With HSE06 hybrid DFT, we obtain for a near-interface O vacancy at SiO2 on fully relaxed Si0.5Ge0.5(001) (0.0 Å into the amorphous SiO2 from interface 1, at a site bonded to 2 Si) (remark: one site in one model; one charge is only metastable; this method missed its lab check; includes rebonding) an ET,vert(-1→0) − EV(Si0.5Ge0.5) of 0.25 eV, a reorganization energy in the final charge state, q = -1 → 0 of 3.13 eV and a mass-weighted displacement ΔQ between charge states 0 and -1 of 9.9 amu^½ Å.